{"compound": "SiH2I2* → SiH2I* + I* on Ni/Si-terminated NiSi(111) with 8.6 preadsorbed CO per nm²", "system": "supercell area of 1.16 nm²", "method": "r2SCAN+rVV10//rev-vdW-DF2", "remark": "not checked against measurements; the surface itself rearranges; it may split as it lands; the layer rearranges into a higher form than its reference, and a lower one may exist", "reaction energy relative to isolated adsorbed species, without coadsorbate interactions [eV]": -0.28}
{"compound": "O loss from cyclo[C(CH2O)CHCHCHCH]* to the surface, giving cyclo[C(CH2)CHCHCHCH]* + O*, on Ir(100)", "method": "RPBE//rev-vdW-DF2", "remark": "not checked against measurements", "reaction energy relative to isolated adsorbed species, without coadsorbate interactions [eV]": -0.31}
{"compound": "H loss from cyclo[C(O)CCH2CHCHCHCHCH]* to the surface, giving cyclo[C(O)CCH2CHCHCCHCH]* + H*, on Rh(100)", "method": "RPBE//rev-vdW-DF2", "remark": "not checked against measurements", "reaction energy relative to isolated adsorbed species, without coadsorbate interactions [eV]": -0.10}
{"compound": "amorphous ZnSnO3", "system": "reaction Zn-O + H2 → Zn-H + H-O of one molecule with one Zn-O bond, at one 1.99 Å bond picked as typical, with the attacked Zn bonded to 4 O, and the leaving O to 4 Zn at angles of 90°, 109° and 113° to the bond", "method": "r2SCAN+rVV10", "remark": "this method missed its lab check on reaction energies; a learned potential made the glass; other bonds change too; the search is unsure in glasses with a metal; reducing the cations instead may be far more favourable", "reaction energy relative to the gas-phase molecule and the pristine glass (negative = exothermic) [eV]": 0.80}